optB88-vdW predicts that LaZn5P (space group P4/mmm) has a D(E) averaged from about 0.2 eV below to about 0.2 eV above E<sub>F</sub> of 0.589 states/eV per atom.